Calculated properties

DLPNO-CCSD(T)/CBS//B3LYP-D4 plus ωB97M-V/SMD solvation with no outer waters run on ligand exchange in water ([Ru(NO3)(H2O)5]⁺ + NO3⁻ ⇄ [Ru(NO3)2(H2O)4] + H2O), ligand, in any protonation state: nitrate (remark: the same calculation in ωB97M-V/SMD missed its lab check; the method's mean absolute error on like measurements is 9.5 log units) finished: log10 of the association constant at 25 °C = 2.3
one-shot HSE06 on r²SCAN+rVV10 orbitals and geometries run on a free-standing (110) film of 6 cation layers cut from rutile (P42/mnm) TiO2, 2×1 cell, bare, doped with 1 Si for Ti per 38 Å² cell, dopants in the second cation layer (remark: not checked against measurements) finished: solution energy (taking up α-cristobalite and giving off rutile TiO2) = 1.351 eV per Si
r²SCAN on HSE06 geometries run on alpha-quartz SiO2 (P3221), C on Si's site next to interstitial Li, charge 0, spin 1/2, about C1 symmetry, nucleus: O with 1 C at 1.32 Å and 1 Si at 1.61 Å, 1.32 Å from the atom with the most spin (remark: in a test radical the isotropic part was over 25% off the all-electron value) finished: ¹⁷O isotropic hyperfine coupling constant = -61.9 MHz, anisotropic ¹⁷O hyperfine coupling constant b (A∥ = a + 2b) = -16.3 MHz
HSE06 run on O interstitial near the Al2O3–Si(001) interface, 0.6 Å into the Si from interface 2, the lower (001) face of Si against Al2O3, bonded to 2 Si at charge 0, bonded to 2 Al at charge -2 (remark: one site in one model; one charge is only metastable; not converged with the cell's size; its depth differs with its charge; this method missed its lab check) finished: 0/-2 trap level above the valence band edge of amorphous Al2O3 = 4.76 eV, thermodynamic transition level (0/-2), energy below the conduction band minimum of amorphous Al2O3 = 0.68 eV
LAK on r²SCAN geometries run on a-In–Ga–Zn–O with cation ratio In:Ga:Zn = 2:1:2, O atom (bonded to 1 In, 1 Ga and 2 Zn; 3.18 Å from the defect) at two interstitial H from a split H2 (charge 0; as one H on metal and a hydroxyl; the metals nearest to either H are In at 1.9 Å, Zn at 2.4 Å, Zn at 2.4 Å, Zn at 2.5 Å and Zn at 2.5 Å) (remark: such values missed their lab check; a learned potential made the glass) finished: electric quadrupole coupling constant C_Q of the O-17 nucleus = 2.39 MHz
harmonic transition-state theory on r²SCAN+rVV10//rev-vdW-DF2 run on the reaction Cu(P(CH3)3)(acac)* → Cu(acac)* + P(CH3)3* on Al-terminated θ-CuAl2(001) precovered with 2.7 CH3CH(CH2)CH3 per nm², 1.83 nm² cell, acac: acetylacetonate (remark: the same calculation in rev-vdW-DF2 missed its lab check on clean surfaces' barriers; the saddle has no imaginary mode on a rigid slab; the surface itself rearranges; the search may have missed a lower arrangement of the layer; may be too fast, as any rise to the separated fragments isn't counted; further bonds break past the saddle) finished: log10 of the reactive sticking probability at 300 °C, assuming no blocking by the layer = 0.0
HSE06 run on nitrided SiO2 on (001) silicon, added N atom (bonded to 3 Si at 1.83 to 1.85 Å; 1.8 Å into the Si from the interface) at a Si dangling bond (backed by three Si) with N in place of the Si (charge 0; 1.8 Å into the Si from the interface) in a stack (remark: one small model of the interface) finished: ground-state intrinsic atomic orbital (IAO) charge on the nitrogen atom = -0.96 e
r²SCAN run on HfO2 (Pca21), C on O's site next to Si on Hf's site, charge +1, at a 4-fold site of O, C1 symmetry, local vibrational mode: the highest of 4, an asymmetric O-C-Si stretch (remark: its lab check passed, but had no case like this) finished: harmonic vibrational frequency shift on substituting ¹³C for the defect's ¹²C = -24.0 cm-1, ²⁸Si→³⁰Si isotope shift of the harmonic frequency for the defect's Si atom = -3.4 cm-1, ¹⁶O → ¹⁸O isotope shift of the harmonic frequency for an O atom 1.44 Å from the defect C atom = -10.9 cm-1
r²SCAN run on hexagonal rhenium (#194), N interstitial defect, most favorable position, N 6-fold coordinated by Re, with respect to N in gaseous N2 (remark: this method missed its lab check on heats of solution) finished: solution energy E_sol excluding zero-point energy = 0.20 eV, dissolution energy including zero-point vibrational energy = 0.23 eV
r²SCAN+rVV10 on rescaled r²SCAN geometries run on orthorhombic dimolybdenum carbide (#60), V_C–B complex, B coordinated by 6 Mo (remark: not checked against measurements) finished: ZPE-uncorrected E_bind(B_i–vacancy) with attraction taken as positive = 1.75 eV, E_b(B–vacancy) for interstitial B (positive = bound, incl. r²SCAN ZPE) = 1.74 eV
r²SCAN+rVV10 run on ZnEt2 adsorbed on bare Cu(110), coverage 0.93 per nm², intact (remark: this method missed its lab check) finished: E_ads (negative for stable adsorption) = -2.02 eV
rev-vdW-DF2 run on reaction Rh(cod)(Cp)* → Rh(cyclo[CH2CH2CHCHCH2CHCHCH])(Cp)* + H* on Rh(211) precovered with 1.1 (Cp) per nm², 1.78 nm² cell, cod: 1,5-cyclooctadiene finished: C–H distance in the transition state, breaking bond = 1.50 Å, imaginary frequency of the transition state (magnitude, rigid slab) = 922 cm-1, net adsorbate charge at the transition state from Bader analysis = -0.30 e, ZPE correction to E_a,fwd = -0.18 eV